BaZnO (space group P4/nmm); r2SCAN meta-GGA; mass density: 6.04 g/cc; energy relative to the most stable decomposition products: 177 meV per atom; atomisation energy per atom: 3.81 eV atom⁻¹; DOS(E_F): 0.15 per eV per atom
Fe3Ge (space group Pmmn); r2SCAN meta-GGA; mass density: 8.08 g/cc; atomisation energy per atom: 4.47 eV atom⁻¹; DOS(E_F): 0.471 per eV per atom
AuNO3 (space group Cmcm); r2SCAN meta-GGA; mass density: 5.41 g/cc; energy relative to the most stable decomposition products: 76 meV per atom; atomisation energy per atom: 3.43 eV atom⁻¹
PtHf2S5 (space group P-1); r2SCAN+rVV10; mass density: 6.85 g/cc; energy relative to the most stable decomposition products: 131 meV per atom; atomisation energy per atom: 5.71 eV atom⁻¹
BaPdSc2O6 (space group P-31m); r2SCAN meta-GGA; mass density: 4.48 g/cc; atomisation energy per atom: 5.83 eV atom⁻¹
Fr4MnCl6 (space group P4/m); r2SCAN+U+rVV10; mass density: 5.29 g/cc; energy relative to the most stable decomposition products: 31 meV per atom
PbMnZrO5 (space group P3m1); r2SCAN+U+rVV10; mass density: 7.56 g/cc; energy relative to the most stable decomposition products: 97 meV per atom; DOS(E_F): 0.03 per eV per atom
Sc4Se5 (space group I4/m); r2SCAN+rVV10; mass density: 4.85 g/cc; energy relative to the most stable decomposition products: 14 meV per atom; atomisation energy per atom: 5.33 eV atom⁻¹; DOS(E_F): 0.41 per eV per atom
La2BN3 (space group P21); r2SCAN meta-GGA; mass density: 6.05 g/cc; atomisation energy per atom: 6.22 eV atom⁻¹
Na3Mn2P3 (space group P2_1/m); r2SCAN meta-GGA; mass density: 2.71 g/cc; energy relative to the most stable decomposition products: 150 meV per atom; atomisation energy per atom: 2.99 eV atom⁻¹; DOS(E_F): 0.16 per eV per atom
VTeF (space group R-3m); r2SCAN+rVV10; mass density: 5.83 g/cc; energy relative to the most stable decomposition products: 153 meV per atom; atomisation energy per atom: 4.42 eV atom⁻¹; DOS(E_F): 0.16 per eV per atom
KNiO2 (space group C2/m); r2SCAN meta-GGA; mass density: 3.13 g/cc; atomisation energy per atom: 4.14 eV atom⁻¹
Nb3N (space group C2221); DFT (PBEsol); mass density: 8.31 g/cc; energy relative to the most stable decomposition products: 63 meV per atom; DOS(E_F): 0.61 per eV per atom
Y2CoVN4 (space group P2_1/c); r2SCAN meta-GGA; mass density: 5.90 g/cc; energy relative to the most stable decomposition products: 21 meV per atom; atomisation energy per atom: 5.91 eV atom⁻¹; DOS(E_F): 0.07 per eV per atom
AuS (space group C2/m), nonmagnetic calculation; r2SCAN+rVV10; mass density: 9.08 g/cc; atomisation energy per atom: 3.49 eV atom⁻¹; DOS(E_F): 0.058 per eV per atom
SnSbTe (space group P-3m1); r2SCAN+rVV10; mass density: 6.26 g/cc; energy relative to the most stable decomposition products: 36 meV per atom; atomisation energy per atom: 3.07 eV atom⁻¹; DOS(E_F): 0.09 per eV per atom
Fe2AlO4 spinel; r2SCAN+U; mass density: 4.72 g/cc; energy relative to the most stable decomposition products: 63 meV per atom
Hf25Te52 (space group R-3); rev-vdW-DF2; mass density: 7.80 g/cc; energy relative to the most stable decomposition products: 30 meV per atom; DOS(E_F): 0.29 per eV per atom
InWO3 (space group P-1); r2SCAN+rVV10; mass density: 8.59 g/cc; energy relative to the most stable decomposition products: 13 meV per atom; atomisation energy per atom: 5.83 eV atom⁻¹
CaTiSe2 (space group R-3m); r2SCAN meta-GGA; mass density: 4.55 g/cc; energy relative to the most stable decomposition products: 104 meV per atom; atomisation energy per atom: 4.65 eV atom⁻¹
NiSi2S5 (space group Pnma), no spin; r2SCAN+rVV10; mass density: 2.78 g/cc; atomisation energy per atom: 4.37 eV atom⁻¹
Sc2WTe5 (space group P1); r2SCAN+rVV10; mass density: 6.60 g/cc; energy relative to the most stable decomposition products: 30 meV per atom; atomisation energy per atom: 4.58 eV atom⁻¹; DOS(E_F): 0.14 per eV per atom
Na9ZnFe10Se12S8 (space group I-4); r2SCAN+rVV10; mass density: 3.63 g/cc; energy relative to the most stable decomposition products: 52 meV per atom; atomisation energy per atom: 3.72 eV atom⁻¹
V4CuGa3 (space group P-4m2); r2SCAN meta-GGA; mass density: 7.10 g/cc; atomisation energy per atom: 4.11 eV atom⁻¹; DOS(E_F): 0.396 per eV per atom
Be4As2S (space group P-4m2); r2SCAN+rVV10; mass density: 3.54 g/cc; energy relative to the most stable decomposition products: 35 meV per atom; atomisation energy per atom: 3.99 eV atom⁻¹
Zn3In2O4 (space group R3m); r2SCAN meta-GGA; mass density: 6.26 g/cc; energy relative to the most stable decomposition products: 80 meV per atom; atomisation energy per atom: 3.64 eV atom⁻¹; DOS(E_F): 0.08 per eV per atom
V-phase Sc2AlSi2; r2SCAN meta-GGA; mass density: 3.32 g/cc; atomisation energy per atom: 4.94 eV atom⁻¹; DOS(E_F): 0.306 per eV per atom
Mn2MoAl (space group Fm-3m); r2SCAN meta-GGA; mass density: 6.67 g/cc; energy relative to the most stable decomposition products: 73 meV per atom; atomisation energy per atom: 4.05 eV atom⁻¹; DOS(E_F): 0.41 per eV per atom
Ba3Mo2As4 (space group Pm); r2SCAN meta-GGA; mass density: 5.64 g/cc; energy relative to the most stable decomposition products: 56 meV per atom; atomisation energy per atom: 4.13 eV atom⁻¹; DOS(E_F): 0.36 per eV per atom
Ti7Co5B6 (space group P6/mmm); r2SCAN meta-GGA; mass density: 5.92 g/cc; energy relative to the most stable decomposition products: 160 meV per atom; atomisation energy per atom: 5.78 eV atom⁻¹; DOS(E_F): 0.54 per eV per atom
BaY2Mg2C3 (space group I4/mmm); r2SCAN meta-GGA; mass density: 4.09 g/cc; energy relative to the most stable decomposition products: 535 meV per atom; atomisation energy per atom: 4.36 eV atom⁻¹; DOS(E_F): 0.46 per eV per atom
Mn3CoAlGe (space group P4mm); r2SCAN meta-GGA; mass density: 6.49 g/cc; energy relative to the most stable decomposition products: 105 meV per atom; atomisation energy per atom: 3.83 eV atom⁻¹; DOS(E_F): 0.39 per eV per atom